When KNaIr4Zn2Si4 (Pmma) is calculated with r²SCAN+rVV10, the E$_{form}$ is -0.45 eV per atom.

We ran r²SCAN on tetragonal PbBe$_{8}$Ge$_{7}$P$_{16}$ (P$\bar{4}$, #81) and found that its total magnetic moment per atom is 0.00 Bohr magnetons per atom.

We ran r²SCAN on SrAl2O4 (P21) and found that its bulk modulus K is 87 GPa.

We ran HSE06 on orthorhombic VCu$_{2}$RbSe$_{2}$S$_{2}$ (Ama2, #40) and found that its calculated band-gap energy is 1.91 eV.

We ran HSE06 on calcio-olivine (Ca$_{2}$SiO$_{4}$) and found that its calculated direct gap E$_{g}$^dir is 6.07 eV.

When the (10-2) surface of Li2HgAl2S5 (C2) is calculated with r²SCAN, the surface energy γ is 0.59 J/m^2.

We ran r²SCAN+rVV10 on Hf3SeS (I4mm) and found that its shear elastic modulus is 64 GPa and its Young's modulus is 155 GPa.

When orthorhombic ZnTa$_{5}$ (110) (Cmmm, #65) is calculated with r²SCAN (remark: on the first side of (110), next to Ta), the r2SCAN H$_{2}$O* dissociation barrier is 0.33 eV, the DFT-r2SCAN energy of side-by-side H$_{2}$O dissociation products is -2.84 eV and the H$_{2}$O dissociation TS energy (r2SCAN) is -0.85 eV.

We ran r²SCAN+rVV10 on La2SbTe (P4/mmm) and found that its bulk modulus K is 60 GPa.

When Rb3GdSc2O6 (C2/m) is calculated with r²SCAN, the crystal density is 5.31 g/cm3, the decomposition energy ΔE$_{d}$ (compound minus competing phases) is 19 meV per atom and the atomisation energy per atom is 5.51 eV per atom.

We ran r²SCAN+rVV10 on trigonal Sn$_{3}$Cu$_{4}$As (P3m1, #156) and found that its E$_{form}$ is 0.03 eV per atom.

We ran r²SCAN+U+rVV10 on trigonal ZrCrMnO$_{7}$ (P$\bar{3}$, #147) and found that its E$_{form}$ is -2.28 eV per atom.

We ran r²SCAN on the (001) surface of Nb5Si2S4 (I4/mcm) and found that its surface energy γ is 0.04 J/m^2.

We ran r²SCAN+rVV10 on orthorhombic AlLi$_{3}$Cs$_{4}$As$_{2}$Te$_{2}$ (Pccm, #49) and found that its shear elastic modulus is 12 GPa and its Young's modulus is 31 GPa.

When monoclinic Al$_{2}$GaSc$_{3}$ZnO$_{10}$ (Cm, #8) is calculated with r²SCAN, the total magnetic moment per atom is 0.00 Bohr magnetons per atom.

When triclinic Al$_{15}$ScGd$_{16}$O$_{47}$ (P1, #1) is calculated with r²SCAN, the crystal density is 7.36 g/cm3, the decomposition energy ΔE$_{d}$ (compound minus competing phases) is 26 meV per atom and the atomisation energy per atom is 6.78 eV per atom.